Computed values

wurtzite GaN in P63mc, Re_Ga defect, charge +1, spin 1/2, about Cs symmetry, nucleus: Ga with 4 N at 1.92 to 2.00 Å, 3.1 Å from the atom with the most spin, mean of 4 alike by r²SCAN on HSE06 geometries → ⁶⁹Ga quadrupolar coupling constant CQ 19.3 MHz, integrated spin magnetization in the atom's Voronoi volume 0.012 electrons
monoclinic HfO2 in P21/c, Ti on Hf's site next to Zr on Hf's site, charge -2, spin 1, about C1 symmetry, nucleus: O with 3 Hf at 2.09 to 2.18 Å and 1 Ti at 2.29 Å, 2.29 Å from the atom with the most spin by PBEsol on HSE06 geometries → isotropic hyperfine interaction with the oxygen-17 nucleus 1.98 MHz, anisotropic ¹⁷O hyperfine coupling constant b (A∥ = a + 2b) 0.60 MHz, ¹⁷O NQCC -0.83 MHz, integrated spin magnetization in the atom's Voronoi volume 0.030 electrons
rhenium interstitial in amorphous Ru70Ta30, relaxed from the largest voids, site-averaged by RPBE on r²SCAN geometries (remark: the same calculation in r2SCAN missed its lab check; a learned potential made the glass; single hops understate the barrier to diffusion) → Em of the easiest single hop 1.53 eV
gaseous Ir(MeCp)(CO)2, name: dicarbonyl(methylcyclopentadienyl)iridium by binary-encounter-Bethe (BEB) theory on G0W0 levels//ωB97X-D3(BJ) (remark: not checked against measurements) → Maxwellian EII rate coefficient at kT_e = 2 eV 1.3e-15 m³/s, Maxwellian EII rate coefficient at kT_e = 3 eV 7.7e-15 m³/s, Maxwellian EII rate coefficient at kT_e = 5 eV 4.2e-14 m³/s, Maxwellian EII rate coefficient at kT_e = 10 eV 2e-13 m³/s